First-principles data

Task: estimate the r2SCAN result for La2Ru2Pb (Cmmm) (no spin).
Answer: mass per unit volume 8.79 g/cc, cohesive energy 5.02 eV per atom and density of states at the Fermi energy 0.921 per eV per atom